DFT results

## solid Ga(C5H10NOS)3 (C5H10NOS has SMILES CCN(CC)C(=O)[S-]), molecular crystal, space group P-1, 2 formula units per primitive cell, hypothetical packing copied from the In analogue
rev-vdW-DF2 results
density: 1.452 g cm⁻³